DFT results

[HSE06 hybrid DFT] tetragonal Co4Al3Sn (P4/mmm, No. 123), using the Co4Al3Ge cell parameters (remark: doubtful): lowest optical phonon at the zone centre (negative if imaginary) = 112.5 cm⁻¹
[HSE06 hybrid DFT] HfAu4 (I4/m): density of states within about 0.2 eV of the Fermi level = 0.178 states/eV per atom, shear modulus (Hill average) = 44.12 GPa, Young's modulus (Hill average) = 121.2 GPa, elastic constant C11 = 195.5 GPa, elastic constant C12 = 127.9 GPa, elastic constant C13 = 152.6 GPa